First-principles data

Task: estimate the SevenNet-0 (machine-learned potential) result for O3OsTl (R-3, rhombohedral) (remark: doubtful: it relaxed to a cell whose proportions differ from the given one's by over 8%).
Answer: atomic volume 20 Å³/atom

Q: What does DFT (PBEsol) give for CaGa4 (C2/m, monoclinic)?
A: The atomic volume is 20 Å³/atom.

Task: estimate the r2SCAN+rVV10 result for ZrCoPt2 (I4/mmm).
Answer: atomic volume 15 Å³/atom

Q: What does DFT (PBEsol) give for Au2HfTi (C2/m, monoclinic)?
A: The atomic volume is 18 Å³/atom.

Task: estimate the HSE06 hybrid DFT result for Pb4SeSn2Te5 (C2/m, monoclinic).
Answer: atomic volume 33 Å³/atom

Q: What does PET-OMAD-S (machine-learned potential) give for Ru2Pd2SbAs (P-4m2)?
A: The atomic volume is 17 Å³/atom.

Q: What does PET-OMat-S (machine-learned potential) give for Au4CaIn2Mg (R-3m, rhombohedral)?
A: The atomic volume is 21 Å³/atom.

Q: What does r2SCAN meta-GGA give for MgNi6Ti5 (Immm, orthorhombic)?
A: The atomic volume is 14 Å³/atom.

Task: estimate the DFT (PBEsol) result for BiCaRh (Pnma, orthorhombic).
Answer: atomic volume 23 Å³/atom

Q: What does PET-OMat-S (machine-learned potential) give for CuTiZr (I4mm, tetragonal)?
A: The atomic volume is 17 Å³/atom.

Q: What does r2SCAN meta-GGA give for Bi5As3Se12 (Pm) (remark: doubtful: it relaxed to a cell whose proportions differ from the given one's by over 8%)?
A: The atomic volume is 29 Å³/atom.

Task: estimate the r2SCAN meta-GGA result for Ag2F8PdSn (P-1, triclinic).
Answer: atomic volume 15 Å³/atom

Task: estimate the DFT (PBEsol) result for Hf2Co3Al (P63/mmc).
Answer: atomic volume 14 Å³/atom

Q: What does MEAM (force field) give for CoFe2Mn2 (Cm, monoclinic)?
A: The atomic volume is 12 Å³/atom.

Q: What does HSE06 hybrid DFT give for Hf4Ti2Si3Ge (Amm2)?
A: The atomic volume is 17 Å³/atom.

Task: estimate the EAM (force field) result for Ti4CoNi3 (Amm2).
Answer: atomic volume 14 Å³/atom

Task: estimate the r2SCAN meta-GGA result for PPbPt5 (P4/mmm, tetragonal).
Answer: atomic volume 16 Å³/atom

Task: estimate the MS1 result for Ca5MgSe6 (P-62m, hexagonal).
Answer: atomic volume 31 Å³/atom

Q: What does SevenNet-l3i5 (machine-learned potential) give for NiSc3Zn2 (P4/mmm, tetragonal)?
A: The atomic volume is 18 Å³/atom.

Q: What does r2SCAN meta-GGA give for Co8V (I4/mmm, tetragonal) (remark: doubtful)?
A: The atomic volume is 11 Å³/atom.

Q: What does DFT (PBEsol) give for Cd3S2Te2Zn (P3m1, trigonal)?
A: The atomic volume is 28 Å³/atom.

Task: estimate the BEEF-vdW result for Ag2Nb3 (Fmmm, orthorhombic).
Answer: atomic volume 18 Å³/atom

Q: What does DFT (PBEsol) give for Br2Cl3IPt2 (Cc, monoclinic)?
A: The atomic volume is 26 Å³/atom.

Task: estimate the r2SCAN meta-GGA result for AsLaPd (Cmcm, orthorhombic).
Answer: atomic volume 22 Å³/atom